Zn6Mg3Ba2 [Cmmm, No. 65] by r²SCAN => electrons per atom (filled shells, Ba 5p) 6.0, band centre from the Fermi level (filled shells, Ba 5p) -13.81 eV, electrons per atom (filled shells, Zn 3d) 10, band centre from the Fermi level (filled shells, Zn 3d) -7.37 eV
Zn9AgPd2 [P4/mmm, No. 123] by r²SCAN => electrons per atom (filled shells, Pd 4d) 9.6, band centre from the Fermi level (filled shells, Pd 4d) -3.65 eV, electrons per atom (filled shells, Ag 4d) 9.8, band centre from the Fermi level (filled shells, Ag 4d) -5.77 eV, electrons per atom (filled shells, Zn 3d) 10, band centre from the Fermi level (filled shells, Zn 3d) -7.91 eV
Al2FeHf6 [P-62m, No. 189] by r²SCAN => bulk modulus 117 GPa
In4Ag4Sr [I4/m, No. 87] by r²SCAN => width of hyperbolic range 0.00 eV, mean interband ε2 from 800 to 2500 nm 46
AuTi5Sb3 [P63/mcm, No. 193] by r²SCAN => mean Bader basin volume (Ti) 11.9 Å³, mean Bader basin volume (Au) 21.8 Å³, mean Bader basin volume (Sb) 27.9 Å³
ThTlSe2Cl [P21/m, No. 11] by r2SCAN+rVV10 => field gradient Vzz (Tl) -2.78 ×10²¹ V/m², field gradient's asymmetry (Tl) 0.63, field gradient Vzz (Th) 11.9 ×10²¹ V/m², field gradient's asymmetry (Th) 0.17, quadrupole coupling size (Th) 893 MHz, highest NQR line (Th) 266 MHz
InScZnS4 [Imma, No. 74] by r²SCAN => electron density of states mass 0.51 m_e, effective density of conduction states at 300 K 9.2e+18 per cm³, distance to the next conduction band 0.16 eV, hole mass 0.74 m_e, hole density of states mass 1.5 m_e, effective density of valence states at 300 K 4.7e+19 per cm³
Ag3FeSc4 [P4/mmm, No. 123] by r²SCAN => mean Bader basin volume (Sc) 12.0 Å³, mean Bader basin volume (Fe) 23.4 Å³, mean Bader basin volume (Ag) 27.0 Å³
Na2CaFeO4 [I-4] by HSE06 => sizes of the largest moments within atomic spheres (Fe) 3.03 μB, sizes of the largest moments within atomic spheres (O) 0.12 μB
Cr2YCaO8 [F222, No. 22] by r2SCAN+U => hole mass (along c) 3.8 m_e, hole mass (along a) 6.8 m_e, hole mass (along b) 28 m_e
KMnGeF5 [C2/c] by r2SCAN+U => net moment 0.0 μB per atom
FeTlFr2O4 [I-4, No. 82] by r2SCAN+U => nearest neighbours (Fe–O) 1.88 Å, nearest neighbours (Tl–O) 2.16 Å, nearest neighbours (Fr–O) 3.09 Å
Ga2AuAg5 [Immm, No. 71] by r²SCAN => nearest neighbours (Ag–Ga) 2.65 Å, nearest neighbours (Au–Ga) 2.87 Å
Al2NbTi9 [P4/mmm, No. 123] by r²SCAN => mean interband ε2 from 800 to 2500 nm 52
CeRh2Sn [Amm2] by r²SCAN => nearest neighbours (Ce–Rh) 2.53 Å, nearest neighbours (Rh–Sn) 2.72 Å
CsSrNp2O7 [P4/mmm] by r2SCAN shifted to the HSE06 gap => computed onset above band gap 0.07 eV, onset of direct absorption at 10 per μm 2.36 eV, direct absorption at 589 nm 0.00 per μm, efficiency of an ideal solar cell 0.5 μm thick by direct absorption 14.9 %
Zn2(O2)F4 [C2/m] by r2SCAN+rVV10 => energy of formation -1.9 eV per atom
Sr2ZnSbO6 [R-3] by r²SCAN => mean Bader basin volume (Sr) 15.9 Å³, mean Bader basin volume (Zn) 8.0 Å³, mean Bader basin volume (Sb) 8.6 Å³, mean Bader basin volume (O) 13.1 Å³
Pa2AgCeO8 [F222, No. 22] by r²SCAN => volume 13 Å³ per atom
AlNb6Ta [Pm-3, No. 200] by r²SCAN => interband ε2 (0.5 eV) 152, interband ε2 (0.75 eV) 99, interband ε2 (1 eV) 65, interband ε2 (1.25 eV) 47, interband ε2 (1.5 eV) 40, interband ε2 (2 eV) 30
SnBr4·5H2O [C2/c, No. 15] by r2SCAN+rVV10 => energy above hull 0.0 meV/atom, cohesive energy 3.37 eV/atom, density 3.28 g/cm³, formation energy with spin-orbit coupling -1.015 eV/atom
Hf4AlC3 [P63/mmc] by r²SCAN => mean Bader basin volume (Hf) 12.6 Å³, mean Bader basin volume (Al) 24.5 Å³, mean Bader basin volume (C) 13.9 Å³
ordered In1.5Ga0.5Bi [Pmc21, No. 26] by r2SCAN+rVV10 => states at the Fermi level 0.35 per eV per atom
TcVSe4 [Cm, No. 8] by HSE06 => computed band gap 0.1 eV